First-principles data

isolated W adatom on W(110) with in-surface Pd at a concentration of 1/4 ML / transition-state theory on RPBE with r2SCAN+rVV10's prefactor (remark: not checked against measurements; the added element's arrangement is assumed; the prefactor is assumed, and may be tenfold off) / rate per path of the adatom exchange mechanism with a surface-layer atom at 25 °C: 0.012 s⁻¹ / rate per path of the adatom exchange mechanism with a surface-layer atom at 100 °C: 8.6 s⁻¹ / rate per path of the adatom exchange mechanism with a surface-layer atom at 250 °C: 15000 s⁻¹ / rate per path of the adatom exchange mechanism with a surface-layer atom at 400 °C: 970000 s⁻¹
Ta(NtBu)(NEt2)3 adsorbed on amorphous Al2O3 with 7.2 OH per nm², coverage 0.45 per nm², intact / r2SCAN+rVV10 (remark: one small patch, and a learned potential made the glass; the surface is metastable, as it has a lower form; at best metastable, as a reacted form is lower in r2SCAN+rVV10) / shortest Ta(adsorbate)-O(surface) bond length: 2.31 angstrom / shortest hydrogen bond donated by surface O-H groups, H···N distance: 1.61 angstrom / maximum change in Ta–N bond length upon adsorption: 0.069 angstrom / maximum change in C–N bond length upon adsorption: 0.028 angstrom / maximum change in C–C bond length upon adsorption: 0.011 angstrom
LiRhGa2 intermetallic [Fm-3m] / PBEsol + Boltzmann transport with electron-phonon scattering (remark: the same calculation in r2SCAN missed its lab check) / resistivity due to electron-phonon scattering at 295 K: 16.1 micro-ohm cm / electron mean free path λ at 295 K, from the ρλ product and the phonon-limited resistivity: 4.95 nm
a-SiN:H with 20 at.% H (Si44N62H26 model), reaction Si-H + H2 → Si-H + H2 of one molecule with one Si-H bond, at one 1.47 Å bond picked for a low product, with the attacked Si bonded to 1 H and 3 N, and the leaving H to 1 Si, with the molecule beside it, before it reacts / r2SCAN+rVV10 (remark: the glass is a bond-switching model) / Si–H distance (attacked atom to leaving atom): 1.47 angstrom / interatomic distance from the attacked Si center to the attacking H of the reacting molecule: 4.05 angstrom / internuclear distance r between the attacking and transferred H atoms of the molecule: 0.75 angstrom / d(H_leaving–H_transferred): 3.31 angstrom
atomic F adsorbed on Si(111), with one F on each top Si atom, θ = 0.87 nm⁻² / r2SCAN+rVV10 (remark: not checked against measurements; an idealized termination; a bond of the surface opens) / E_ads (negative for stable adsorption): -3.55 eV / adsorption energy E_ads, with ½ E(F2) as the adsorbate reference: -2.69 eV
Mn substituting for Al at the Σ5 (310)[001] symmetric tilt grain boundary in IrAl with the CsCl structure, area per solute atom of 0.85 nm² / r2SCAN (remark: not checked against measurements) / segregation energy at the most stable site, relative to a substitutional site in bulk IrAl (negative = favorable segregation): -0.06 eV
CH2CH on the (0001) surface of cobalt / RPBE//rev-vdW-DF2 (remark: the same calculation in rev-vdW-DF2 missed its lab check) / ΔEf [CH4(g)/H2(g) reference]: 2.70 eV
thermal ALD of Ir on Ir(111) from Ir(CH2CHCHCH2)Cp, then HI, then H2, doses: 10 Pa for 2 s then 100 Pa for 10 s then 100 Pa for 10 s, with 5 s purges / a mean-field microkinetic model on optB88-vdW//rev-vdW-DF2 (worse than guessing on published processes) (remark: this model missed its lab check; the model has no sink for the precursor's carbon, so any that stays limits growth; no growth of Ir; that may be false, as this functional puts deposition too far uphill) / net Ir loading per cycle at T = 100 °C: 0.00 atoms/nm²
amorphous SiO2 (4.1 F nm⁻²), top Si atom (originally bonded to 3 O and 1 F) carrying 1 Me2amd (the surface has 1 F fewer; Me2amd = N,N'-dimethylacetamidinate), 1.45 nm² supercell / r2SCAN+rVV10 (remark: a state may be metastable; one patch of a glass that a learned potential made) / Bader atomic charge of Si: 3.32 e / sum of the Bader charges of the ligands: -0.73 e / displacement of the Si atom away from the surface: 0.03 angstrom / smallest bond length linking the silicon atom to the surface: 1.64 angstrom / number of unbroken bonds between the Si atom and the surface: 3
parallel-aligned InSe homobilayer with AbbA-BccB stacking order, with -4% biaxial strain applied, stacking notation starts at the bottom, capitals mark anions / rev-vdW-DF2 with spin-orbit coupling (remark: not checked against measurements) / avg. ESP at upper-layer atoms minus avg. ESP at lower-layer atoms: -16.5 mV
RuAl [Pm-3m], Au migration by the vacancy mechanism, on Ru's site, paired with a vacancy of Ru, rich limits set by the pure elements or spontaneous vacancies, ignoring other compounds / PBEsol on r2SCAN geometries (remark: the same calculation in r2SCAN missed its lab check; an upper bound; diffusion in real samples may be far faster) / activation energy for diffusion including vacancy formation in the ruthenium-rich limit: 4.13 eV / activation energy for diffusion including vacancy formation in the aluminum-rich limit: 2.87 eV
gas-phase dissociative electron attachment e⁻ + GaH3(PMe3) → GaH2(PMe3) + H⁻ / ωB97M-V//ωB97X-D3(BJ) (remark: not checked against measurements) / reaction threshold energy from thermochemistry at 0 K: 2.69 eV
TiI3* -> TiI2* + I* on γ-TiAl(110) with Al termination / optB88-vdW//rev-vdW-DF2 (remark: this method puts whole depositions too far uphill) / ΔE_rxn (species adsorbed separately): 0.19 eV
freestanding (100)-oriented HfO2 thin film 6 cation layers thick, cut from the ferroelectric orthorhombic Pca2_1 phase, c-axis polarization, substitution of 2 F for one O on both sides of the slab (1 per side, cell area 25 Å²) / r2SCAN+rVV10 (remark: not checked against measurements) / ratio of mid-film to bulk polar displacement along the bulk polar direction: 95 % / in-plane polar displacement of cations relative to anions at the film centre (magnitude): 0.272 angstrom / mid-film cation–anion polar displacement (out-of-plane magnitude): 0.000 angstrom
In-Ga-Zn oxide (amorphous, 3:2:1 metal atomic ratio), Ga atom (neighbours O at 1.83, 1.90, 1.95 and 2.32 Å; nearest metal Zn at 2.48 Å; 1.93 Å from the defect) with the most spin in its sphere at an O vacancy (charge +1; the missing O was bonded to 1 In, 1 Ga and 2 Zn; nearest metals Ga at 1.9 Å, Zn at 2.2 Å, Zn at 2.2 Å, In at 2.4 Å and In at 3.5 Å) / r2SCAN (remark: not checked against measurements; a learned potential made the glass; it may ionize in a larger cell; this method's Ga and In couplings were 30 to 70% too small in two measured radicals; the isotropic part lacks core polarization; this form is never the stable one in HSE06) / a_iso for ⁶⁹Ga: 1192 MHz / smallest-magnitude ⁶⁹Ga A-tensor principal value: 1134 MHz / ⁶⁹Ga hyperfine principal value (intermediate in magnitude): 1140 MHz / principal ⁶⁹Ga hyperfine coupling constant of largest magnitude: 1303 MHz
the aqueous cleavage of the Si-O bond of Si(OSi(OH)3)F2-OSi(OH)3 (a cluster model of SiO2) by H3PO4, 3 further explicit waters, etchant at 1 mol/L, associative path / B3LYP-D4/C-PCM (remark: this method missed its lab check) / increase in Gibbs energy at 25 °C across the pair of points setting the barrier in ωB97M-V: 38.9 kJ/mol
one Cl2 molecule on free-standing graphene with a six-atom hole (one ring) whose 6 rim atoms each carry one H, in its physisorption well / r2SCAN+rVV10 (remark: the molecule can also react with the sheet) / vertical distance from the center of mass (COM) to the sheet's midplane: 2.74 angstrom / in-plane separation between the molecular center of mass (COM) and the center of the defect: 0.20 angstrom / acute angle between the molecule's axis and the sheet's normal: 56 degrees / Bader charge of the molecule: -0.06 e / d_min(Cl_mol–C_sheet): 3.03 angstrom / d_min(Cl_mol–H_sheet): 2.68 angstrom
gas-phase dissociation InCl2(OH2)⁻ → InCl(OH2)⁻ (as loosely held pieces) + Cl / ωB97M-V//ωB97X-D3(BJ) (remark: not checked against measurements) / dissociation energy (T = 0 K): 4.82 eV
scandium rhodium silicide (ScRh3Si7) [R-3c], r2SCAN lattice parameters and atomic positions / PBEsol + Boltzmann transport with a constant mean free path (remark: the same calculation in r2SCAN missed its lab check; the mean Hall coefficient's sign depends on the scattering that is assumed; so anisotropic that a polycrystal's value can lie far from the mean) / ordinary RH (B ∥ a, B → 0, 295 K): -15.5 ×10⁻¹⁰ m³/C / low-field ordinary Hall coefficient RH at 295 K for B ∥ c: -16.6 ×10⁻¹⁰ m³/C / ordinary ⟨RH⟩ (295 K, B → 0, orientation average): -15.9 ×10⁻¹⁰ m³/C
gas-phase dissociative ionization e⁻ + SiCl3(NEtMe) → SiCl2(NEtMe)⁺ + Cl + 2 e⁻ / B2GP-PLYP-D3(BJ)//ωB97X-D3(BJ) (remark: not checked against measurements) / reaction threshold energy from thermochemistry at 0 K: 11.19 eV
C + Lu system (two neutral atoms in free space), lowest potential curve found, separated-atom asymptote set to zero / scalar-relativistic r2SCAN (remark: not checked against measurements) / interatomic potential at 0.5 Å: 646.8 eV / interatomic potential at 0.6 Å: 359.6 eV / interatomic potential at 0.7 Å: 206.2 eV / interatomic potential at 0.8 Å: 118.2 eV / interatomic potential at 0.9 Å: 67.57 eV / interatomic potential at 1 Å: 38.59 eV
cubic SrTiO3, Al interstitial defect (Al_{i}) / r2SCAN / nearest-neighbour Al–O distance, charge state +3: 1.77 angstrom
amorphous InGaZnO4 of low density (5.24 g/cm³), O atom (bonded to 1 In, 1 Ga and 1 Zn; 2.92 Å from the defect) at interstitial H (charge +1; as a hydroxyl; nearest metals In at 2.6 Å, In at 2.7 Å, Ga at 3.0 Å, Ga at 3.1 Å and Zn at 3.1 Å) / r2SCAN (remark: such values missed their lab check; a learned potential made the glass) / electric quadrupole coupling constant C_Q of the O-17 nucleus: 6.36 MHz / ηQ: 0.77
the reaction CH3C(O)O* → CH2C(O)O* + H* on Cu(111) / harmonic transition-state theory on r2SCAN+rVV10//rev-vdW-DF2 (remark: the same calculation in rev-vdW-DF2 missed its lab check on barriers) / log10 of the forward rate coefficient in s⁻¹ at 200 °C: -4.7 / log10 of the forward rate coefficient in s⁻¹ at 300 °C: -1.8 / log10 of the forward rate coefficient in s⁻¹ at 400 °C: 0.3 / log10 of the reverse rate coefficient in s⁻¹ per surface site at 300 °C, for unit coverages of the reacting species: 6.2